Computed values

r2SCAN gives intermetallic ZrTi2Al3 in Cmmm a zz component of the Zr electric-field-gradient tensor in its principal axis system of 2.98 ×10²¹ V/m², an EFG asymmetry (Zr) of 0.18, an unsigned quadrupole coupling constant (QCC) of Zr of 12.7 MHz, a highest nuclear quadrupole resonance frequency of zirconium of 3.78 MHz, a zz component of the Ti electric-field-gradient tensor in its principal axis system of 1.78 ×10²¹ V/m² and an EFG asymmetry (Ti) of 0.15.
r2SCAN gives intermetallic ScZr2TiBi2 in I4mm an ωp of 2.30 eV, a Fermi velocity vF (rms) of 2.40 ×10⁵ m/s, a figure of merit ρ0λ of 24.7 ×10⁻¹⁶ Ω m², an ωp,min of 1.26 eV, a largest principal plasma frequency of 2.67 eV and a product of resistivity and electron mean free path along the most favourable axis of 18.6 ×10⁻¹⁶ Ω m².
r2SCAN gives intermetallic CaMg14Sn in Amm2 a cell volume per atom of 23.5 A^3/atom.
r2SCAN predicts that La8Cu2In in C2/m has an imaginary part of the interband dielectric function at 3 eV of 8.5 and an imaginary part of the interband dielectric function at 5 eV of 5.0.
r2SCAN+U gives K2UTaO6 (potassium uranium tantalum oxide) in Fm-3m a magnetic moment of 0.00 Bohr magnetons per atom.
r2SCAN predicts that Bi2MgRhO6 (bismuth magnesium rhodium oxide) in P2_1/c has a zz component of the Bi electric-field-gradient tensor in its principal axis system of 8.44 ×10²¹ V/m², an EFG asymmetry (Bi) of 0.92, an unsigned quadrupole coupling constant (QCC) of Bi of 86.2 MHz, a highest nuclear quadrupole resonance frequency of bismuth of 13.3 MHz, a zz component of the Mg electric-field-gradient tensor in its principal axis system of 0.66 ×10²¹ V/m² and an EFG asymmetry (Mg) of 0.90.
r2SCAN predicts that Ba2Si3O8 in P21/c has a mean net atomic charge of Ba from Bader analysis of 1.67 e, a mean net atomic charge of Si from Bader analysis of 3.32 e and a mean net atomic charge of O from Bader analysis of -1.66 e.
r2SCAN+rVV10 gives Cl1 Sb1 Sr2 in I4_1/amd a mean net atomic charge of Sr from Bader analysis of 1.46 e, a mean net atomic charge of Sb from Bader analysis of -2.00 e and a mean net atomic charge of Cl from Bader analysis of -0.92 e.
r2SCAN predicts that SrZrN2 (strontium zirconium nitride) in I4_1/amd has a number of electrons in occupied 4d states per Zr atom of 2.1, a zirconium 4d band centre (filled states only, valence band top at zero) of -2.38 eV, a number of electrons in occupied 2p states per N atom of 4.4 and a nitrogen 2p band centre (filled states only, valence band top at zero) of -1.85 eV.
r2SCAN predicts that Ba4 F4 Ga2 Mn1 S6 in Cmce has a magnetic moment of 0.00 Bohr magnetons per atom.
r2SCAN predicts that intermetallic ZrMnCu4 in F-43m has a mean net atomic charge of Zr from Bader analysis of 1.53 e, a mean net atomic charge of Mn from Bader analysis of 0.44 e and a mean net atomic charge of Cu from Bader analysis of -0.49 e.
r2SCAN predicts that Ti4AlC3 (titanium aluminum carbide) in P6_3/mmc has a compression modulus of 183 GPa.